{"formula": "polar Pca2_1 Hf0.5Zr0.5O2(001) slab between the (110) faces of two tungsten electrodes shorted together", "case": "8 cation planes thick, ordered alloy, bcc W strained to fit the film, abrupt single-domain model, polarization counted from cubic fluorite, with 1/2 O added and 1/2 H added for each outermost cation at its top interface, polarized toward the top interface, at the interface that the polarization points toward", "xc": "r2SCAN+rVV10", "remark": "not checked against measurements", "areal density of contacts from the film's Zr to the electrode's W [per nm²]": 13.9, "shortest length of contacts from the film's Zr to the electrode's W [Å]": 2.93, "mean length of contacts from the film's Zr to the electrode's W [Å]": 3.40, "areal density of contacts from the film's Hf to the electrode's W [per nm²]": 12.6, "shortest length of contacts from the film's Hf to the electrode's W [Å]": 2.99, "mean length of contacts from the film's Hf to the electrode's W [Å]": 3.35}